Simulation summary

According to RPBE-D3//r2SCAN+rVV10, H2 adsorbed on bare monoclinic HfO2(001) (coverage 0.95 per nm², intact) (remark: the surface is metastable, as it has a lower form) has an E_slab+ads − E_slab − E_ads,free of -0.15 eV. According to r2SCAN+rVV10//rev-vdW-DF2, the reaction Ir(EtCp)(cod)* → Ir(cyclo[C(CHCH3)CHCHCHCH])(cod)* + H* on Ir(211) precovered with 5.5 H per nm² (1.82 nm² cell, cod: 1,5-cyclooctadiene) (remark: the same calculation in rev-vdW-DF2 missed its lab check on clean surfaces' barriers; any barrier to entering the layer is left out) has an apparent activation energy relative to the gas-phase reactant of -3.09 eV. According to HSE06, V_O with 2 added H near the a-ZrO2/a-SiO2 interface (depth in a-ZrO2 = 0.3 Å, relative to interface 1) (remark: one site in one model; not checked against measurements) has a binding energy, positive = bound, referenced to 2 separate H interstitial atoms 4.0 Å into the amorphous SiO2, at EF = EC(a-ZrO2) of 1.44 eV. According to rev-vdW-DF2, an adsorbed W 6-mer on clean rutile-type TiO2(110) (prior to any reaction with the substrate) (remark: the same calculation in r2SCAN+rVV10 missed its lab check; depends on the slab's thickness; the flat form isn't level) has an energy change on going from the flat-lying to the heaped or upright form of -2.28 eV. At the HSE06 level, the tantalum–aluminum complex (TaZr–AlZr) in monoclinic ZrO2 (charge -1, spin 1/2, about C1 symmetry, nucleus: Zr with 7 O at 2.04 to 2.28 Å, 3.4 Å from the atom with the most spin) shows a ∫(ρ↑ − ρ↓) dV over the atom's Voronoi cell of 0.007 electrons, a spin-up minus spin-down s occupation in the atom's PAW sphere of 0.002 electrons and a Nd↑ − Nd↓ in the atom's PAW sphere of 0.005 electrons. According to r2SCAN+rVV10, Mn/Mo(110) (single adatom, 3% biaxial tensile strain) has a d_min(adatom–Mo) at the saddle point of the lowest-energy hopping path of 2.57 Å, a vertical distance above the clean surface's outermost atom at the saddle of the minimum-barrier hop of 2.07 Å, a Bader charge at the transition state of the lowest-barrier hop of 0.23 e and an absolute value of the Hirshfeld-projected spin moment on the adatom, easiest-hop TS of 4.43 μB. According to CCSD(T) with measured sublimation enthalpies, the reaction Ni(CH2CHCH2)Cp(g) + 3 CH3CH(CH3)OH(g) → Ni(s) + 3 CH3C(CH3)O(g) + 8/3 CH3CHCH2(g) has a ΔH_298K for the reaction of 0.29 eV. At the r2SCAN+rVV10 level, the reaction PH3(g) → PH2* + H* (dissociative adsorption; PH2 goes to the Al atom and H to the N atom) at two top atoms that face each other across a trough (bare Al and bare N) on AlN(10-10) (clean surface) (slab area 1.23 nm² per cell) (remark: charges from the smooth valence density) shows a q_Bader of the atoms that came from the gas, at the transition state of -0.09 e and a Q_Bader (gas-derived atoms, adsorbed products) of -0.27 e. At the r2SCAN level, an O atom (bonded to 1 Ga and 2 Zn; 2.52 Å from the defect) at interstitial H (charge -1; as a hydroxyl; nearest metals Ga at 2.3 Å, Zn at 2.3 Å, Zn at 2.6 Å, Zn at 2.7 Å and Zn at 2.8 Å) in amorphous In-Ga-Zn oxide (In:Ga:Zn = 1:3:6) (remark: such values missed their lab check; a learned potential made the glass; metals trap two of the electrons, and in HSE06 such forms are almost never as stable as charge +1) shows an oxygen-17 quadrupolar coupling C_Q of 4.48 MHz and an EFG tensor asymmetry of 0.80. According to HSE06, substitutional P on the In site near the interface of In0.5Ga0.5As grown pseudomorphically on InP(001) (1.0 Å into the InP from interface 1, at a site bonded to 2 As + 2 P, Fermi level at the VBM of In0.5Ga0.5As, against black P and tetragonal In) (remark: one site in one model; a hybrid's energy for a metal is a doubtful reference; not checked against measurements) has an E_f (q = +2) of 1.70 eV, an E_f (q = +1) of 2.12 eV, an E_f (q = 0) of 2.70 eV and an E_f (q = -1) of 3.90 eV. At the r2SCAN level, an O atom (neighbours Zn at 2.06 Å (which has 4 O), In at 2.14 Å (6 O), In at 2.20 Å (5 O), In at 2.22 Å (5 O); 2.68 Å from the defect) at an O vacancy (charge +2; the missing O was bonded to 2 In and 2 Zn; nearest metals Zn at 2.2 Å, In at 2.5 Å, Zn at 2.6 Å, In at 2.7 Å and Zn at 3.6 Å) in amorphous mixed oxide of indium, gallium and zinc in the atomic proportions 3:1:1 (remark: such values missed their lab check; a learned potential made the glass; the sign means little, as η is near 1) shows an oxygen-17 quadrupolar coupling C_Q of 1.26 MHz and an EFG tensor asymmetry of 0.96. According to HSE06 ΔSCF on r2SCAN+rVV10 geometries, an N atom (bonded to O and Si of the surface) of adsorbed atomic N on amorphous SiO2 surface with Si-CH3 species at an areal density of 4.1 nm⁻² (surface coverage 0.69 nm⁻²) (remark: not checked against measurements; one small patch, and a learned potential made the glass; at best metastable, as a reacted form is lower; a bond of the surface opens; less sure, as electrons probably drifted into a level that the hole pulls down; about the mean of a spin-split line) has a N 1s binding energy shift relative to N bonded to 3 H in gas-phase NH3 of -0.58 eV.